First-principles data

## Sc-doped tetragonal (P42/nmc) Hf<sub>0.5</sub>Zr<sub>0.5</sub>O<sub>2</sub> with Sc on 6.25% of cation sites and compensating vacancies on 1.56% of O sites, lattice-matched to the polar phase's (111) plane under 0% biaxial strain, own minimum-energy orientation, cation disorder from a single Hf<sub>15</sub>Zr<sub>15</sub>Sc<sub>2</sub>O<sub>63</sub> SQS
HSE06 on r2SCAN+rVV10 geometries results
remark: not checked against measurements
computed bandgap energy (counting any defect levels): 5.67 eV